{"formula": "α-In2Se3-type monolayer of Al2Se3 in its polar form", "case": "the polar form is taken with its fourfold metal below and sixfold above, in an applied vertical field D/ε0, positive upward, atoms held fixed", "xc": "DFT-PBEsol", "remark": "not checked against measurements", "α⊥/(ε_0A) (electronic polarizability normalized by area A, slope of potential step vs. field) [Å]": 7.99}